Calculated properties

formula & space group & theory & remark & result \\
\hline
Rb2SO2F4 & I4/mmm & DFT-PBEsol & doubtful & hole mass (harmonic mean over directions) 8.394 m_e \\
hexagonal AsSeCl & P6$_{3}$mc, hexagonal & rev-vdW-DF2 & - & hole mass (harmonic mean over directions) 0.797 m_e; shear modulus (Hill average) 17.13 GPa; Young's modulus (Hill average) 43.00 GPa; elastic constant C11 80.13 GPa; elastic constant C12 25.56 GPa \\
monoclinic K$_{2}$HgSiS$_{3}$Se & Cm, monoclinic & N12 & doubtful & hole mass (harmonic mean over directions) 1.459 m_e \\
As2SSe2 & R-3m & rev-vdW-DF2 & - & hole mass (harmonic mean over directions) 0.235 m_e; shear modulus (Hill average) 26.77 GPa; Young's modulus (Hill average) 65.75 GPa; elastic constant C11 118.8 GPa; elastic constant C12 26.70 GPa \\